Simulation summary

Ba$_{3}$GeSi$_{2}$O$_{9}$ (P1)
functional: r2SCAN
volumetric mass density: 4.37 g/cm3
energy relative to competing phases: 34 meV atom⁻¹
cohesive energy: 5.95 eV per atom

BiOF (I4$_{1}$22)
functional: HSE06
computed band gap: 4.71 eV
measured: BiOF (P4/nmm): band gap 3.4 eV

LiFeCoGe (F$\bar{4}$3m), spin-unpolarized
functional: r2SCAN
formation enthalpy: 0.19 eV per atom

D019 Mg$_{0.75}$Cd$_{0.25}$
functional: r2SCAN
shear modulus: 26 GPa
Young's modulus: 65 GPa

TlIO3 (R3m)
functional: r2SCAN
volumetric mass density: 6.79 g/cm3
energy relative to competing phases: -8 meV atom⁻¹
cohesive energy: 2.93 eV per atom
measured: density 6.8 g/cm³ (trigonal)

Rb$_{3}$SiF$_{7}$ (P4/mbm)
functional: PBE0
formation enthalpy: -3.20 eV per atom

tetragonal Bi₂ZnB₂O₇ (P4̄2₁m, No. 113)
functional: r²SCAN+rVV10
formation enthalpy: -1.98 eV per atom

NaScSe2 (R-3m)
functional: PBE
formation enthalpy: -1.59 eV per atom

VMn (Pm$\bar{3}$m), double counting: fixed, kelvin: 600
functional: PBEsol+DMFT at 600 K with a fixed double counting, paramagnetic
computed paramagnetic-phase band gap from dynamical mean-field theory: 0.0 eV
DMFT quasiparticle mass enhancement m*/m$_{b}$: 1.3
γ$_{DMFT}$ per f.u.: 2.6 mJ/(mol K²)
maximum single-axis long-lived local moment of the paramagnetic phase from DMFT: 0.2 μ_B
maximum instantaneous local moment along a single axis (DMFT): 1.98 μ_B

ordered Rb$_{0.2}$K$_{0.8}$Cl (I4/m)
functional: r²SCAN+rVV10
V/N: 35.0 Å³ per atom

BaWO$_{4}$ (P3$_{1}$21)
functional: PBE
net magnetization: 0.00 μB per atom

Na$_{3}$In$_{3}$Te$_{2}$Se$_{4}$ (R3m)
functional: r2SCAN
V/N: 26.2 Å³ per atom

Li5O(O2)F (P3m1)
functional: r²SCANh
computed direct band gap: 4.79 eV
volumetric mass density: 2.15 g/cm3
energy relative to competing phases: 69 meV atom⁻¹

sederholmite (NiSe)
functional: r2SCAN
formation enthalpy: -0.35 eV per atom
measured: NiSe (phase not stated): formation enthalpy -14.7 kcal/mol (precipitated)

Ni$_{2}$(AsO$_{4}$)Cl (I4$_{1}$/amd)
functional: r²SCAN+U
largest altermagnetic splitting between spin-up and spin-down bands: 0.30 eV
average altermagnetic spin splitting: 0.050 eV
E(lowest non-altermagnetic order) − E(lowest altermagnetic order): 2.7 meV per magnetic atom

Re$_{3}$Os$_{6}$Pd (Amm2)
functional: r2SCAN
net magnetization: 0.00 μB per atom

LiMnF4 (P1), gap: HSE06, wavelength: 589, thickness: 500
functional: r²SCAN+U with independent particles and HSE06's gap, at 589 nm
refractive index n at 589 nm (below the direct band gap): 1.35
double refraction at 589 nm (if that is longer than the direct-gap wavelength): 0.021

Ag$_{2}$S (Cmcm)
functional: an optimally tuned hybrid with spin-orbit coupling
computed band gap: 1.78 eV
measured: Ag2S (P21/c): band gap 1.1 eV (approximate)

CrOF (I4/m)
functional: HSE06
computed band gap: 3.66 eV

IrAsS (Pca2$_{1}$)
functional: PBE
net magnetization: 0.00 μB per atom

NaRuO3 (Cmcm)
functional: r2SCAN
V/N: 11.0 Å³ per atom

ZrN (Pm$\bar{3}$m)
functional: r2SCAN
formation enthalpy: -1.02 eV per atom
measured: ZrN (Fm-3m): formation enthalpy -87 kcal/mol (298 K)

K$_{2}$TcOF$_{4}$ (P4/mmm)
functional: HSE06
computed band gap: 3.31 eV

SiICl (P$\bar{1}$)
functional: rev-vdW-DF2
formation enthalpy: -0.47 eV per atom